Calculated properties

Ag$_{3}$PSe$_{4}$ (C2), temperature: 600, doping: 21 by DFT (r2SCAN) => complexity factor N$_{v}$*K* for n-type doping of 10²¹ carriers/cm³ at 600 K 2.0, n-type power factor anisotropy at 600 K (best-axis peak over worst-axis value at the same doping) 2.7, Fermi surface complexity factor at a hole concentration of 10²¹ cm⁻³ and 600 K 2.6, ratio of the maximum p-type power factor along the best axis to the worst-axis power factor at the same carrier concentration and 600 K 2.4
half-Heusler ZrPtSn by DFT (r2SCAN) => E$_{form}$ -1.15 eV atom⁻¹
Co$_{13}$Ga$_{3}$ (Amm2) by phonons alone in PBEsol, with the spins held in order, at 300 K => electron MFP for e-ph scattering ℓ$_{e}$-ph(300 K) 19.3 nm, intrinsic (phonon-limited) resistivity ρ at 300 K 10.43 μΩ cm
Cd$_{2}$GeSiP$_{4}$ (I$\bar{4}$) by DFT (r2SCAN) => ρ 4.28 g/cm3, formation energy ΔE$_{cp}$ relative to the most competing phases -1 meV per atom, cohesive energy of the solid 3.26 eV atom⁻¹